Computed values

Task: estimate the DFT-PBE result for MoCaSr₂O₆ (space group Fm3̄m, no. 225) (remark: doubtful).
Answer: mh* (harmonic average over directions) 1.581 m₀

Q: What does DFT-PBEsol give for Si₂CN₄ (space group Aea2, no. 41) (+2% biaxial strain in the (001) plane) (remark: doubtful)?
A: The mh* (harmonic average over directions) is 1.732 m₀.

Task: estimate the DFT-PBE result for w-BN.
Answer: mh* (harmonic average over directions) 0.694 m₀

Q: What does DFT-PBEsol give for Al4As3Sb (space group Cm)?
A: The mh* (harmonic average over directions) is 0.254 m₀, the Hill shear modulus is 34.64 GPa and the Hill Young's modulus EH is 88.45 GPa.

Task: estimate the DFT (LDA) result for Ag₂Li₇N₃ (space group R3̄m, no. 166) (remark: doubtful: the gap is so narrow that the bands may be inverted).
Answer: mh* (harmonic average over directions) 1.376 m₀

Q: What does r²SCAN+rVV10 give for ordered BaZr₀.₅Ti₀.₅O₃ (space group P4/mmm, no. 123) (+1% uniaxial strain along [001]) (remark: doubtful)?
A: The mh* (harmonic average over directions) is 1.256 m₀.

Q: What does DFT-PBE give for KCO2 (space group Pbam) (remark: doubtful)?
A: The mh* (harmonic average over directions) is 2.979 m₀.

Task: estimate the DFT-PBE result for a 2D form of ordered W₀.₂₅Mo₀.₇₅O₃.
Answer: mh* (harmonic average over directions) 1.208 m₀